Calculated properties

PBEsol run on PdCo2 (Immm) finished: net magnetic moment μ = 1.3 μ_B/atom
MS2 run on W2MoS4Se2, two-dimensional (2D) nanosheet (remark: doubtful) finished: CBM depth below vacuum = 4.2 eV
PBEsol run on Sr2CaMoO6 (Fm-3m), at 3 GPa (remark: without LO-TO splitting) finished: highest phonon wavenumber at q = 0 (without LO–TO splitting) = 875 cm⁻¹
PET-OMAD-S (machine-learned potential) run on GeSc2Se2Te2 (C2), C2 configuration finished: highest Γ-point phonon frequency of the simulation cell = 266.5 cm⁻¹, energy relative to the ordered Imm2 structure = -2.244 meV per atom
PBE run on Fe5Pt3Ni2 (P2/m) finished: net magnetic moment μ = 1.6 μ_B/atom
PBE run on NbN (Fm-3m), at 7.5 GPa finished: unit cell dimension a = 4.389 Å, crystallographic density Dx = 8.402 g/cm³, average nearest-neighbour interatomic distance = 2.194 Å, distance from nitrogen to the closest atom in its first coordination shell = 2.194 Å, maximum distance from N to its first-shell neighbors = 2.194 Å, relative volume variation = -2.291 % [expt.: NbN (B1 (NaCl), Fm-3m) at ambient pressure: density = 8.43 g/cm³; NbN (B1 (rock-salt), Fm-3m) at ambient pressure: a = 4.38 Å]
LDA run on ordered In0.5Al1.5O3 (R-3), R-3 ordering, 50% unlike pairs (remark: doubtful) finished: harmonic mean of the directional hole effective masses = 2.012 mₑ
PBE run on VNbO4 (Cmmm) finished: density of states within about 0.2 eV of the Fermi energy = 0.514 states/eV per atom, spin polarisation of the electronic states near the Fermi level = 82.00 %, maximum atom-resolved spin moment = 1.795 μB